Calculated properties

La-doped polar orthorhombic Hf0.5Zr0.5O2 (Pca2₁) with La on 6.25% of cation sites and charge-compensating vacancies on 1.56% of O sites, biaxially strained (+2%) (111) film, single Hf15Zr15La2O63 SQS, coherent polarization reversal by exchange of the polar and nonpolar spacer layers
functional: r²SCAN+rVV10
remark: this method missed its lab check; real films switch at far lower fields
forward-switching intrinsic E_c, from the steepest gradient of the energy–polarization path: 7.4 MV/cm
backward intrinsic coercive field (maximum-slope estimate from the switching path): 4.1 MV/cm

interstitial O in an amorphous SiO2 stack with W(110) electrodes on both sides and 1.8 extra O per nm², d = 2.0 Å from the electrode's outermost plane, interface 2, 8.8×10¹³ cm^-2
functional: HSE
remark: one site in one model; not checked against measurements
formation energy at the Fermi energy of the electrode, using the O2 molecule as the chemical potential reference: -3.80 eV

solution-phase reaction HF + GaCl2(PH2)(H2O) → PH3 + GaFCl2(H2O) (solvent: water), un-ionized molecules at 1 M in pure water, without explicit solvation
functional: ωB97M-V/SMD//B3LYP-D4
remark: checked against only a few measurements; the continuum hydrates HF too weakly
Gibbs free energy of reaction at 25 °C: -45.7 kJ mol⁻¹
reaction electronic energy: -37.6 kJ mol⁻¹

Σ17 (530)/[001] symmetrical tilt boundary in FCC Ir
functional: GGA-PBEsol
remark: the same calculation in r2SCAN missed its lab check
grain boundary energy: 2.084 J/m^2

pristine NiAl(110), surface Al atom (bonded to 6 Ni and 4 Al, and to Mo of the adsorbate; 0.1 Å above the adsorbate-free surface's top heavy atom; one of 2 alike) beside reacted Mo(CO)6 (split into C5MoO5 (on Al and Ni) and CO (on Ni)), at a coverage of 1.08/nm²
functional: RPBE ΔSCF on r²SCAN+rVV10 geometries
remark: its lab check passed, but had no case like this; its calibration, in a metal, may not carry over; other products may be lower
Al 2p3/2 core-level binding energy relative to E_F (calibrated against one experimental peak): 72.55 eV

gas-phase reaction PH2(OiPr) → PH2 + OiPr
functional: a collision-limit estimate on CCSD(T)//PBE0-D3(BJ)
remark: not checked against measurements
log10 of an upper bound on the high-pressure rate constant in s⁻¹ at 200 °C: -18.4
log10 of an upper bound on the high-pressure rate constant in s⁻¹ at 300 °C: -12.0
log10 of an upper bound on the high-pressure rate constant in s⁻¹ at 400 °C: -7.4

Mg-doped tetragonal (P42/nmc) ZrO2 with Mg on 3.12% of cation sites and compensating vacancies on 1.56% of O sites, ε_xx = ε_yy = 0% referred to the polar phase's (111) plane, this phase's own lowest-energy orientation, one SQS realization, Zr31MgO63
functional: r²SCAN
remark: not checked against measurements
smallest of the three pseudocubic lattice parameters: 5.093 Å
intermediate edge length of the pseudocubic cell: 5.095 Å
longest pseudocubic lattice constant: 5.215 Å

amorphous InZnO_x (In/Zn = 1/1), O atom (bonded to 3 In and 1 Zn; 3.79 Å from the defect) at interstitial H (charge +1; as a hydroxyl; nearest metals Zn at 2.4 Å, In at 2.5 Å, Zn at 2.6 Å, In at 2.6 Å and In at 2.7 Å)
functional: r²SCAN
remark: not checked against measurements; a learned potential made the glass; without the cell's charged background, about 0.2 eV higher per unit of positive charge; with the core hole its sign may differ
O 1s binding energy shift in the initial-state approximation, relative to the O mean in the pristine film: 0.60 eV
initial-state oxygen 1s core-electron binding energy minus that of the same atom without the defect: 0.29 eV

surface reaction CH3O_ads → HCHO_ads + H_ads on single-crystal Cu(111)
functional: r²SCAN+rVV10//rev-vdW-DF2
remark: not checked against measurements
Δ_rE for separately adsorbed species: 0.90 eV

Zr-doped BaTiO3 perovskite (6 Zr replacing Ti per 8 f.u.), one special quasirandom structure, stress-free geometry, space group P4mm, pseudocubic a ≤ b ≤ c, mechanically clamped single domain at 0 K
functional: r²SCAN+rVV10 with PBEsol's Born charges and ε∞
remark: this method missed its lab check; the cell is polar, so this may be a frozen ferroelectric's response; its symmetry isn't settled
average static permittivity ⟨ε_s⟩: 85.8
ε_s along a: 108
static dielectric constant along b: 108
c-axis static dielectric constant: 40.7

AlN, N self-interstitial, charge +2, spin 1/2, about C1 symmetry, nucleus: Al with 4 N at 1.82 to 1.93 Å, 1.93 Å from the atom with the most spin
functional: r²SCAN on HSE06 geometries
remark: the isotropic part lacks core polarization
²⁷Al isotropic hyperfine coupling constant: 6.78 MHz
axial part b of the aluminum-27 hyperfine interaction (A∥ = A_iso + 2b): 2.98 MHz

NH2/NH-terminated amorphous Si3N4 (4.3 NH2/nm², 4.3 NH/nm²), reaction [CHO2]* + MoO2Cl2 → Cl* + [CHO2]MoO2Cl at a full inhibitor layer of HCOOH (bound by HCOOH + NH2* → CHO2* + NH3; 4.3 per nm²), less one molecule per cell,, lateral cell area: 1.16 nm²
functional: ωB97M-V//r²SCAN+rVV10
remark: not checked against measurements; an unconfirmed saddle; its edge-sharing tetrahedra may be unusually reactive; one patch of a glass that a learned potential made; the slab has a lower form
transition-state level, with the zero of energy at the separated reactants: 0.58 eV
activation barrier from the adsorbed state: 1.82 eV

HCl adsorbate on hydroxylated hexagonal wurtzite ZnO(10-10) with surface densities of 3.0 nm⁻² terminal OH, 3.0 nm⁻² bridging OH and 3.0 nm⁻² H2O, coverage 0.75 per nm², reacted: split into Cl (unbound) and H (on O), 1 Cl-H bond opened
functional: HSE06-D3//r²SCAN+rVV10
remark: not checked against measurements; other products may be lower
ΔE_ads, reactive, from the gas phase (exothermic < 0): -1.26 eV

α-quartz SiO2, substitutional Ga impurity at the Si site paired with H at an interstitial site, total magnetic moment 0 μB for q = 0 and 1 μB for q = -1
functional: HISS
remark: it has rearranged away from the named sites; one charge is never the lowest (negative U); one vibration describes it poorly; such values missed their lab check
Huang–Rhys factor in charge state 0, starting from the geometry of charge state -1: 80
effective phonon energy at charge 0, 0/-1 configuration coordinate: 35 meV
effective phonon energy at charge -1, 0/-1 configuration coordinate: 33 meV
full width at half maximum of the emission band at 0 K for hole capture at charge -1: 0.60 eV

gas-phase dissociation W(SiMe3)F5⁺ (rearranged) → W(SiMe3)F4 + F⁺
functional: ωB97M-V//ωB97X-D3(BJ)
remark: not checked against measurements
E_diss at 0 K: 14.99 eV

GaN, substitutional B impurity at the N site, +4 charge state, B relaxes to an interstitial-like position next to the vacated site
functional: HSE
remark: from a small supercell, whose images affect the defect strongly; the force constants are rough
B self-force constant along the softest principal axis: 16.5 eV/Å²
middle eigenvalue of the on-site force-constant matrix of B: 34.4 eV/Å²
maximum principal value of the onsite force-constant tensor Φ_ii of the boron atom: 35.6 eV/Å²

melt-quenched amorphous InGaZnO4 (quench rate 3 K/ps), Zn atom (bonded to 4 O; 3.72 Å from the defect) at an O vacancy holding one H (charge -1; as H on metal; the missing O was bonded to 1 In, 1 Ga and 1 Zn; nearest metals In at 1.7 Å, Ga at 1.8 Å, Zn at 2.1 Å, Zn at 2.8 Å and Ga at 3.1 Å)
functional: r²SCAN
remark: such values missed their lab check; a learned potential made the glass; metals trap two of the electrons, and in HSE06 such forms are almost never as stable as charge +1
C_Q(⁶⁷Zn): 16.7 MHz
η_Q: 0.85

reaction Rh(Cp)* → Rh(cyclo[CCHCHCHCH])* + H* on Al/Rh-terminated RhAl(110)
functional: optB88-vdW//rev-vdW-DF2
remark: the same calculation in rev-vdW-DF2 missed its lab check
intrinsic activation energy of the surface step, from the adsorbed reactant: 1.47 eV

CH3CCH adsorbed on Si-terminated Mo3Si(110)
functional: RPBE//rev-vdW-DF2
remark: the same calculation in rev-vdW-DF2 missed its lab check on binding energies
harmonic free energy of adsorption at 10 Pa and 200 °C: -0.06 eV
harmonic free energy of adsorption at 10 Pa and 300 °C: 0.21 eV
harmonic free energy of adsorption at 10 Pa and 400 °C: 0.47 eV

zinc-blende Ge0.5Si0.5, substitutional Hf impurity at the Si site
functional: r²SCAN
number of unpaired electrons in the +1 charge state: 1
number of unpaired electrons in the 0 charge state: 0.0
Hf local moment for q = +1 (PAW sphere): 0.13 μB

amorphous InGaO_x (In/Ga = 1/1), O atom (bonded to 1 In and 2 Ga; 2.96 Å from the defect) at an O vacancy (charge +2; the missing O was bonded to 2 In and 1 Ga; nearest metals In at 2.2 Å, In at 2.2 Å, Ga at 2.3 Å, Ga at 3.5 Å and Ga at 3.5 Å)
functional: LAK on r²SCAN geometries
remark: such values missed their lab check; a learned potential made the glass
¹⁷O QCC (C_Q): 5.81 MHz

an isolated pair of neutral Nb and Ru atoms, lowest electronic state found, relative to the separate atoms
functional: scalar-relativistic MP2
remark: not checked against measurements
pair interaction energy at an interatomic distance of 0.45 Å: 3618.2 eV
pair interaction energy at an interatomic distance of 0.5 Å: 2612.1 eV
pair interaction energy at an interatomic distance of 0.6 Å: 1475.3 eV
pair interaction energy at an interatomic distance of 0.7 Å: 878.1 eV
pair interaction energy at an interatomic distance of 0.8 Å: 519.5 eV
pair interaction energy at an interatomic distance of 0.9 Å: 302.0 eV

25% Zr-substituted monoclinic HfO2, P21/c, with dopant layers occupying successive neighbouring cation planes perpendicular to c of the polar phase, relaxed lattice, Hf24Zr8O64 simulation cell
functional: r²SCAN
remark: not checked against measurements
average ion-clamped dielectric constant ε_∞: 4.63

CuAu-I ordered In0.5Ga0.5As in P-4m2, No. 115, Ga-site vacancy, total magnetic moment 1 μB for q = -2 and 0 μB for q = -3
functional: r²SCAN
remark: one charge would lose its carrier to a band; from an extrapolated curve; such barriers missed their lab check, and real ones can be far lower
ΔE_b for electron capture, q = -2 (classical, from potential energy curves along the configuration coordinate): 0.12 eV
Marcus electron-capture barrier, q = -2: 0.12 eV
classical h⁺ capture barrier (CCD curve crossing, q_initial = -3): 0.37 eV
Marcus barrier for hole capture in charge state -3: 0.27 eV

ordered Hf0.5Zr0.5O2 in Pc, No. 7, substitutional Sb impurity at the Hf site, polar orthorhombic phase, Hf and Zr in alternate (001) planes, charge -2, spin 1/2, about C1 symmetry, nucleus: O with 1 Hf at 2.01 Å and 2 Zr at 2.08 to 2.17 Å, 2.17 Å from the atom with the most spin
functional: HSE
remark: this charge is never the stable one; a lower, rearranged state exists
¹⁷O A-tensor eigenvalue of smallest magnitude: 3.06 MHz
¹⁷O A-tensor eigenvalue of intermediate magnitude: 4.67 MHz
¹⁷O principal hyperfine coupling constant (largest in magnitude): -11.3 MHz
A_iso^core(¹⁷O): 2.30 MHz

gas-phase reaction Cr(CO)5(thf) → Cr(CO)4(thf) + CO, thf: tetrahydrofuran
functional: CCSD(T)//PBE0-D3(BJ)
remark: the program warned about an electronic state
BDE at 298 K: 129.4 kJ mol⁻¹

amorphous In-Zn oxide (In:Zn = 1:3), O atom (bonded to 1 In and 2 Zn; 2.94 Å from the defect) at an O vacancy holding one H (charge -1; as H on metal; the missing O was bonded to 1 In and 3 Zn; nearest metals Zn at 1.5 Å, Zn at 1.7 Å, Zn at 1.8 Å, Zn at 2.6 Å and Zn at 2.9 Å)
functional: r²SCAN
remark: such values missed their lab check; a learned potential made the glass; metals trap two of the electrons, and in HSE06 such forms are almost never as stable as charge +1
¹⁷O QCC (C_Q): 5.16 MHz
η_Q: 0.66

a-HfAl2O5, reaction Al-O + HF → Al-F + H-O of one molecule with one Al-O bond, single representative site, r(Al–O) = 1.84 Å, 6 O on the target Al, 3 Al on the leaving O, angles to the bond 98°/105°, before the molecule is introduced
functional: r²SCAN+rVV10
remark: a learned potential made the glass
QTAIM charge of the attacked Al center: 2.52 e
net Bader charge on the departing O: -1.65 e

an isolated pair of neutral Al and Cu atoms, lowest electronic state found, positive if the Cu end is positive
functional: scalar-relativistic r²SCAN
dipole moment at R = 1.8 Å: 0.31 D
dipole moment at R = 2 Å: 0.22 D

Co(cyclo[C(CHCH3)CHCHCHCH])(EtCp) adsorbed on Si-terminated CoSi2(111) precovered with 16.1 Si per nm², simulation cell of 1.49 nm² in the surface plane
functional: rev-vdW-DF2
Bader charge on the adsorbate (net): -0.83 e
ΔΦ (after minus before adsorption): -1.03 eV
highest adsorbate normal-mode frequency (harmonic approximation): 3150 cm⁻¹

free-standing puckered GeS ML with O at one S site
functional: rev-vdW-DF2
remark: not checked against measurements
formation energy of the neutral defect, referenced to O2 gas and α-S: -1.51 eV

surface reaction Si2H6(ads) → 2 SiH3(ads) on Ru/Si-terminated RuSi(110) (CsCl structure)
functional: rev-vdW-DF2
remark: this method missed its lab check; it probably has a faster way to split
transition-state energy referenced to the vapour-phase reactant: -1.90 eV